First-principles data

| formula | space group | case | theory | remark | result |
|---|---|---|---|---|---|
| ordered In2Te2.5S0.5 | - | two-dimensional crystal | DFT-PBE | - | calculated electronic band gap 0.00 eV |
| TiSn2Se6 | C2/m | two-dimensional crystal, number of layers: 1 | PBE+D3(BJ) | - | electronic DOS in a window of about ±0.2 eV centered on the Fermi energy 0.245 states/eV per atom |
| gamma''-FeN | - | (110) surface, film thickness 10.3 Å | DFT-r2SCAN | doubtful: this method may have relaxed the cell to another structure than the given one | surface energy γ 1.84 J m-2 |
| cubic BaCl2 | Fm-3m | (111) surface, film thickness 16.7 Å | DFT-r2SCAN | - | average nearest-neighbor distance ⟨d_NN⟩ 3.164 angstrom; film thickness measured between the outermost atomic centers 14.88 angstrom; shortest interatomic distance 3.150 angstrom |